Calculated properties

DFT-HSE06 run on hexagonal boron nitride, hydrogen in an interstitial position, at the measured lattice, charge 0, spin 1/2, about C3v symmetry, nucleus: B with 3 N at 1.44 to 1.45 Å, 2.94 Å from the atom with the most spin, mean of 6 alike (remark: this charge is never the stable one) finished: nuclear quadrupole coupling constant of ¹¹B = 3.67 MHz, electric field gradient asymmetry parameter = 0.03, spin density integrated over the atom's Voronoi cell = 0.005 electrons, N_s↑ − N_s↓ in the atom's PAW sphere = -0.001 electrons